Simulation summary

ScSbS3 in Pnma, (001) surface / r2SCAN / ionization energy: 6.0 eV
bismuthyl chloride in P4/ncc, tetragonal, (001) facet / r2SCAN+rVV10 / ionization energy: 7.7 eV
CaSb2O4 in P4_2/mbc, tetragonal, (110) facet / r2SCAN / ionization energy: 5.9 eV
BiAl2Se4 in P4/nnc, tetragonal, (100) facet / r2SCAN+rVV10 / ionization energy: 6.2 eV
indium sulfide bromide in Pmmn, orthorhombic, (001) facet / r2SCAN / ionization energy: 6.9 eV
marcasite LiO2 in Pnnm, (101) surface / r2SCAN / ionization energy: 4.6 eV
silver(I) chloride in P6_3/mmc, hexagonal, (0001) facet / r2SCAN / ionization energy: 6.2 eV; vs experimental value: AgCl (Fm-3m): ionisation energy 6 eV (photoemission threshold)
SrCa5O6 in C2/m, (131) surface / r2SCAN / ionization energy: 4.1 eV